Calculated properties

crystal  space group  functional  result
FeGa₂Al₆  P6̄2m, hexagonal  r2SCAN+rVV10  width of the hyperbolic energy window 0.00 eV; C* 3; lightness L* 86; a* 0.00; b* component in CIE L*a*b* color space -3; lowest plasma energy ħω_p over all polarisations 2.80 eV
BaMg₅Au₃  Cmcm, orthorhombic  r2SCAN  width of the hyperbolic energy window 0.00 eV; C* 3.2; lightness L* 86; a* 2; b* component in CIE L*a*b* color space 2; lowest plasma energy ħω_p over all polarisations 3.29 eV
Nb8V  I4/mmm  r2SCAN  width of the hyperbolic energy window 0.00 eV; C* 0.0; lightness L* 80; a* 0.00; b* component in CIE L*a*b* color space 0.0; lowest plasma energy ħω_p over all polarisations 3.91 eV
La₃IrSn  Pnma, orthorhombic  r2SCAN  width of the hyperbolic energy window 0.00 eV; C* 6; lightness L* 75; a* 3; b* component in CIE L*a*b* color space 5; lowest plasma energy ħω_p over all polarisations 1.03 eV
Ta₅Se₂  I4/mmm, tetragonal  r2SCAN  width of the hyperbolic energy window 0.00 eV; C* 10; lightness L* 76; a* -1; b* component in CIE L*a*b* color space 10; lowest plasma energy ħω_p over all polarisations 2.20 eV
Cu₃SbTe₄  C2/m, monoclinic  r2SCAN+rVV10  width of the hyperbolic energy window 0.00 eV; C* 3; lightness L* 84; a* 0.00; b* component in CIE L*a*b* color space 3; lowest plasma energy ħω_p over all polarisations 3.70 eV
ZrTiZn₂  Fm3̄m, cubic  r2SCAN  width of the hyperbolic energy window 0.00 eV; C* 1; lightness L* 79; a* -1; b* component in CIE L*a*b* color space 0.0; lowest plasma energy ħω_p over all polarisations 1.70 eV
SrZnBi₂  I4/mmm, tetragonal  r2SCAN+rVV10  width of the hyperbolic energy window 1.12 eV; C* 13; lightness L* 71; a* -2; b* component in CIE L*a*b* color space -12; lowest plasma energy ħω_p over all polarisations 0.71 eV
Ba3Ti3O8  C2/m  r2SCAN  width of the hyperbolic energy window 0.23 eV; C* 8; lightness L* 48; a* -5; b* component in CIE L*a*b* color space 7; lowest plasma energy ħω_p over all polarisations 1.31 eV
2H-tantalum ditelluride  P6₃/mmc, hexagonal  r2SCAN  width of the hyperbolic energy window 0.11 eV; C* 2; lightness L* 66; a* -1; b* component in CIE L*a*b* color space -2; lowest plasma energy ħω_p over all polarisations 1.42 eV
CdSn₂Sb₂  R3̄m, rhombohedral  r2SCAN+rVV10  width of the hyperbolic energy window 0.00 eV; C* 1; lightness L* 90; a* 0.00; b* component in CIE L*a*b* color space -1; lowest plasma energy ħω_p over all polarisations 5.50 eV
Zr₆P₂N  C2/m, monoclinic  r2SCAN  width of the hyperbolic energy window 0.00 eV; C* 2; lightness L* 77; a* 0.00; b* component in CIE L*a*b* color space 1; lowest plasma energy ħω_p over all polarisations 2.09 eV
Hf5Si3N  P63/mcm  r2SCAN  width of the hyperbolic energy window 0.00 eV; C* 0.0; lightness L* 74; a* 0.00; b* component in CIE L*a*b* color space 0.0; lowest plasma energy ħω_p over all polarisations 2.40 eV
Ba₆PtCu  Amm2, orthorhombic  r2SCAN  width of the hyperbolic energy window 0.00 eV; C* 17; lightness L* 78.3; a* -2; b* component in CIE L*a*b* color space 17; lowest plasma energy ħω_p over all polarisations 1.57 eV
Fe5Co4Ge  C2/m  r2SCAN  width of the hyperbolic energy window 0.00 eV; C* 2; lightness L* 79; a* 0.00; b* component in CIE L*a*b* color space 2; lowest plasma energy ħω_p over all polarisations 4.59 eV
Na₂Sr₂Ag₁₅  R3̄m, rhombohedral  r2SCAN  width of the hyperbolic energy window 0.00 eV; C* 4; lightness L* 93.7; a* 0.00; b* component in CIE L*a*b* color space 3; lowest plasma energy ħω_p over all polarisations 5.53 eV
Mg₃PtAl₃Ge₂  P6̄2m, hexagonal  r2SCAN  width of the hyperbolic energy window 0.00 eV; C* 6; lightness L* 81; a* -2; b* component in CIE L*a*b* color space 5; lowest plasma energy ħω_p over all polarisations 3.76 eV
Ho₅NiPb₃  P6₃/mcm, hexagonal  r2SCAN  width of the hyperbolic energy window 0.00 eV; C* 6; lightness L* 74; a* 4; b* component in CIE L*a*b* color space -5; lowest plasma energy ħω_p over all polarisations 1.77 eV
NiGaSn  F4̄3m, cubic  r2SCAN  width of the hyperbolic energy window 0.00 eV; C* 14; lightness L* 78.7; a* -8; b* component in CIE L*a*b* color space -12; lowest plasma energy ħω_p over all polarisations 7.40 eV
Th2GeBr2  R-3m  r2SCAN  width of the hyperbolic energy window 1.04 eV; C* 9; lightness L* 54; a* 7; b* component in CIE L*a*b* color space -6; lowest plasma energy ħω_p over all polarisations 0.13 eV
PdAuO₂  C2/m, monoclinic  r2SCAN  width of the hyperbolic energy window 0.00 eV; C* 10; lightness L* 66; a* 1; b* component in CIE L*a*b* color space 10; solar absorptance of a flat surface 61 %
Ca₃Cu₂Ge₃  Cmcm, orthorhombic  r2SCAN  width of the hyperbolic energy window 0.00 eV; C* 3; lightness L* 74; a* 2; b* component in CIE L*a*b* color space -2; lowest plasma energy ħω_p over all polarisations 2.79 eV
Pt₂SnBi₃  Pm, monoclinic  r2SCAN+rVV10  width of the hyperbolic energy window 0.00 eV; C* 2; lightness L* 82.3; a* 0.00; b* component in CIE L*a*b* color space -2; lowest plasma energy ħω_p over all polarisations 3.33 eV
CsPd2Sb  P63/mmc  r2SCAN+rVV10  width of the hyperbolic energy window 1.33 eV; C* 6; lightness L* 71; a* -2; b* component in CIE L*a*b* color space 6; lowest plasma energy ħω_p over all polarisations 0.42 eV
PrPd₂O₄  I4₁/a, tetragonal  r2SCAN  width of the hyperbolic energy window 0.29 eV; C* 12; lightness L* 53; a* -3; b* component in CIE L*a*b* color space -12; lowest plasma energy ħω_p over all polarisations 0.56 eV
Ca₂Pd₂Bi  Fdd2, orthorhombic  r2SCAN  width of the hyperbolic energy window 0.00 eV; C* 9; lightness L* 76; a* -2; b* component in CIE L*a*b* color space 9; lowest plasma energy ħω_p over all polarisations 2.40 eV
NdNiGa₂  Cmmm, orthorhombic  r2SCAN+rVV10  width of the hyperbolic energy window 0.00 eV; C* 6; lightness L* 73; a* 0.00; b* component in CIE L*a*b* color space 6; lowest plasma energy ħω_p over all polarisations 2.39 eV
Pd6Se  Pnma  r2SCAN+rVV10  width of the hyperbolic energy window 0.00 eV; C* 1; lightness L* 80; a* 0.00; b* component in CIE L*a*b* color space 1; lowest plasma energy ħω_p over all polarisations 1.92 eV
TaWSi₄  P4/mmm, tetragonal  r2SCAN  width of the hyperbolic energy window 0.00 eV; C* 5; lightness L* 74.4; a* -4; b* component in CIE L*a*b* color space -3; lowest plasma energy ħω_p over all polarisations 2.47 eV
La₂CoSb₄  P4̄m2, tetragonal  r2SCAN  width of the hyperbolic energy window 0.21 eV; C* 9; lightness L* 73; a* 4; b* component in CIE L*a*b* color space 8; lowest plasma energy ħω_p over all polarisations 0.88 eV
Ti₃Si  P4₂/n, tetragonal  r2SCAN  width of the hyperbolic energy window 0.00 eV; C* 3; lightness L* 77; a* -1; b* component in CIE L*a*b* color space 3; lowest plasma energy ħω_p over all polarisations 0.78 eV
ScIn  P4/mmm  r2SCAN  width of the hyperbolic energy window 0.00 eV; C* 2; lightness L* 75; a* -1; b* component in CIE L*a*b* color space -2; lowest plasma energy ħω_p over all polarisations 3.81 eV